Computed values

Q: What does PBE+rVV10L give for PtIrSi2 (space group Pmn21)?
A: The DOS near E_F (about ±0.4 eV) is 0.148 states/eV per atom.

Task: estimate the LAK result for TiMo3C2N2 (space group P-3m1).
Answer: DOS near E_F (about ±0.4 eV) 0.355 states/eV per atom

Q: What does LAK give for Mg(Si) (site 2 of 4) in CSi7 (space group P-4m2) (1 in 28) (remark: doubtful)?
A: The DOS near E_F (about ±0.4 eV) is 0.090 states/eV per atom.

Task: estimate the PBE+D3(BJ) result for a neutral P interstitial in P (space group Cmce) (48-atom cell).
Answer: DOS near E_F (about ±0.4 eV) 0.136 states/eV per atom

Q: What does vdW-DF-C09 give for In(Ta) in TaWS4 (space group P-6m2) (1 in 4)?
A: The DOS near E_F (about ±0.4 eV) is 0.243 states/eV per atom.

Q: What does DFT (PBE) give for a neutral Y vacancy in YCo3B2 (space group P6/mmm) (36-atom cell)?
A: The DOS near E_F (about ±0.4 eV) is 0.707 states/eV per atom.

Q: What does DFT-LDA give for As(Sn) in ordered Si0.5Ge0.25Sn0.25 (space group Pmma) (25% As) (remark: doubtful)?
A: The DOS near E_F (about ±0.4 eV) is 0.225 states/eV per atom.

Task: estimate the DFT (PBE) result for Sb(Si) in B27 TiSi (25% Sb).
Answer: DOS near E_F (about ±0.4 eV) 0.523 states/eV per atom